Computed values

## (101)-oriented Rb$_{5}$GeP$_{3}$ surface [Pnma, no. 62], terminated by RbP over 2 Rb
r2SCAN+rVV10 results
occupied surface-state energy relative to the VBM: 0.24 eV
mean in-plane tensile surface stress: 0.4 N/m

## Sr7Hf(BO3)6 [R-3], (11-20) surface, ending in O over half a plane of Sr and Sr
DFT (r2SCAN) results
occupied surface-state energy relative to the VBM: 0.35 eV
mean in-plane tensile surface stress: 0.6 N/m

## SbPO4 [P21/m], (010) surface, ending in O over SbPO2
r2SCAN+rVV10 results
occupied surface-state energy relative to the VBM: 0.17 eV
onset of empty surface states below the bulk CB edge: 0.15 eV
mean in-plane tensile surface stress: 0.8 N/m

## C8H8CoN4O2S2 [P21/c], (001) surface, ending in HO over H
r2SCAN+rVV10 results
occupied surface-state energy relative to the VBM: 0.18 eV
onset of empty surface states below the bulk CB edge: 0.30 eV
mean in-plane tensile surface stress: 0.3 N/m

## (100)-oriented SrGeO$_{3}$ surface [P2$_{1}$/c, no. 14], terminated by O over Sr
DFT (r2SCAN) results
occupied surface-state energy relative to the VBM: 0.23 eV
mean in-plane tensile surface stress: 0.9 N/m

## (112)-oriented SrCu$_{2}$(BO$_{3}$)$_{2}$ surface [I4/mcm, no. 140], terminated by O (out of 3 O) over B, 2 O, Cu, 2 O (out of 3 O) and Sr$_{2}$Cu$_{2}$B$_{2}$O$_{2}$
DFT (r2SCAN) results
occupied surface-state energy relative to the VBM: 0.27 eV
onset of empty surface states below the bulk CB edge: 0.73 eV
mean in-plane tensile surface stress: 0.2 N/m

## Ba2CuF6 [Cmce], (110) surface, ending in F over Ba
DFT (r2SCAN) results
occupied surface-state energy relative to the VBM: 0.18 eV
onset of empty surface states below the bulk CB edge: 0.53 eV
mean in-plane tensile surface stress: 0.3 N/m

## (010)-oriented Na$_{2}$UTeO$_{7}$ surface [Ama2, no. 40], terminated by half a plane of Na$_{2}$Te$_{2}$ over O and 2 O
DFT (r2SCAN) results
occupied surface-state energy relative to the VBM: 0.72 eV
mean in-plane tensile surface stress: 0.1 N/m

## (101)-oriented Na$_{2}$Mg$_{2}$NiH$_{6}$ surface [Pnma, no. 62], terminated by Na over NaH$_{2}$
DFT (r2SCAN) results
occupied surface-state energy relative to the VBM: 0.11 eV
onset of empty surface states below the bulk CB edge: 0.20 eV
mean in-plane tensile surface stress: 0.5 N/m

## (21-34)-oriented Mg$_{3}$WO$_{6}$ surface [R-3, no. 148], terminated by MgO over MgO$_{2}$ and MgW$_{2}$O$_{5}$
DFT (r2SCAN) results
occupied surface-state energy relative to the VBM: 1.58 eV
onset of empty surface states below the bulk CB edge: 0.27 eV
mean in-plane tensile surface stress: 1.0 N/m

## BaNi(SO4)2 [C2/m], (100) surface, ending in O over O and S
r2SCAN+U results
occupied surface-state energy relative to the VBM: 0.30 eV
onset of empty surface states below the bulk CB edge: 0.65 eV
mean in-plane tensile surface stress: 0.8 N/m

## double perovskite Ba2NiMoO6 [Fm-3m], (110) surface, ending in 2 O over Ba2NiMoO2
r2SCAN+U results
occupied surface-state energy relative to the VBM: 0.60 eV
onset of empty surface states below the bulk CB edge: 0.10 eV
mean in-plane tensile surface stress: 0.3 N/m

## (20-1)-oriented SrNb$_{2}$O$_{6}$ surface [C2/m, no. 12], terminated by O over Nb
DFT (r2SCAN) results
occupied surface-state energy relative to the VBM: 0.61 eV
mean in-plane tensile surface stress: -0.6 N/m

## (010)-oriented Mg$_{4}$Te$_{3}$S surface [Pmn2$_{1}$, no. 31], terminated by Mg$_{2}$Te$_{2}$ over MgS
r2SCAN+rVV10 results
occupied surface-state energy relative to the VBM: 0.43 eV
mean in-plane tensile surface stress: 0.3 N/m

## (10-12)-oriented MgSiTeO$_{6}$ surface [P-31c, no. 163], terminated by 2 O over O
DFT (r2SCAN) results
occupied surface-state energy relative to the VBM: 1.00 eV
onset of empty surface states below the bulk CB edge: 0.79 eV
mean in-plane tensile surface stress: 0.6 N/m

## (110)-oriented betaII-Li$_{2}$ZnSiO$_{4}$ surface, terminated by Zn over O
DFT (r2SCAN) results
occupied surface-state energy relative to the VBM: 0.29 eV
onset of empty surface states below the bulk CB edge: 0.12 eV
mean in-plane tensile surface stress: -0.4 N/m